Simulation summary

DFT-LDA run on ordered Hg0.5Zn0.5S0.5Se0.5 [R3m] finished: incompressibility = 66 GPa
MEAM (force field) run on NiPt [P2/m] finished: V/N = 13.0 Å³/atom
PET-OMat-S (machine-learned potential) run on HfMgTe2 [P6_3/mmc] finished: V/N = 24.9 Å³/atom
DFT (PBEsol) run on orthorhombic B3Ni4 finished: calculated E_gap = 0.00 eV
DFT (PBEsol) run on Cr3O8Zn3 [R-3m], spins 120° order finished: highest spin magnetic moment among all atomic sites = 2.461 Bohr magnetons, total energy with respect to the solution started from parallel spins = 25.05 meV per Cr atom
OFR2 run on Ag4SiCSe6 [Pm] finished: reflectance (589 nm) = 30.77 %, n(589 nm) = 3.250, imaginary part of the refractive index at 589 nm = 0.846, n(193 nm) = 1.738, imaginary part of the refractive index at 193 nm = 1.557
TPSS run on CsAlTe2 [Immm], at 8 GPa finished: calculated E_gap = 1.13 eV
r2SCAN meta-GGA run on Na2NbO4Tl [I-42m] finished: directionally averaged hole effective mass (harmonic mean) = 2.115 m_0
DFT (PBEsol) run on Cd2InBiO6 [R3] finished: calculated E_gap = 0.00 eV
HSE06 hybrid DFT run on CsO2Cl [Cmcm], +1.5% biaxial strain in the (100) plane finished: calculated E_gap = 4.40 eV
DSH run on C18H12Br4 [P-1], at 2 GPa (remark: doubtful: the k-mesh, or the interpolation on it, may be too coarse) finished: calculated E_gap = 2.23 eV
r²SCAN+D4 run on AlCa2O4 [I4/mmm] (remark: doubtful: it includes the strain energy of another functional's geometry) finished: ΔE_f = -3.04 eV per atom
HSE06 hybrid DFT run on Ca4Pt4Si3Ge [R3] finished: density of states N(E) averaged over approximately E_F ± 0.4 eV = 0.202 states/eV per atom
r²SCAN+D3(BJ)-ATM run on C2SiV [P3m1] finished: density of states N(E) averaged over approximately E_F ± 0.4 eV = 0.354 states/eV per atom
HSE06 hybrid DFT run on Cs3O4Rh [I4/mmm] finished: calculated E_gap = 1.24 eV
MACE-MPA-0 (machine-learned potential) run on AsLa2Mg2Sb2 [I4/mmm] finished: frequency of the lowest Γ-point optical mode (negative values denote imaginary frequencies) = -102.5 cm⁻¹
DFT (PBEsol) run on MnPtS2 [R-3m] finished: V/N = 14.9 Å³/atom
PET-MAD-S 1.6 (machine-learned potential) run on HgK3P2Rb [R3m] (remark: without LO-TO splitting) finished: highest phonon wavenumber at q = 0 (without LO–TO splitting) = 324 cm⁻¹
DFT (PBEsol) run on AsP2SeY4 [P2/m] finished: incompressibility = 89 GPa
PET-OMat-S (machine-learned potential) run on ordered RhAl1.5In1.5 [Pmc2_1], at 6 GPa finished: V/N = 17.7 Å³/atom
DFT-LDA run on CuHgInTe3 [Cm] finished: shear modulus (VRH average) = 19.19 GPa, isotropic Young's modulus in the Voigt–Reuss–Hill (VRH) scheme = 51.22 GPa, Poisson's ratio from the Hill-averaged bulk and shear moduli = 0.334, longitudinal wave velocity of the polycrystalline aggregate = 3.350 km/s, v_t (polycrystal) = 1.671 km/s, elastic Debye temperature θ_D = 178.3 K
r²SCAN+D3(BJ) run on Sr2CdGeN [P21/m], -3% biaxial strain in the (001) plane finished: V/N = 23.6 Å³/atom
LAK run on Ta4VW [P4mm] finished: density of states N(E) averaged over approximately E_F ± 0.4 eV = 1.143 states/eV per atom
PET-OMat-S (machine-learned potential) run on YIn3C3 [P63/mmc] finished: ΔE_f = 0.48 eV per atom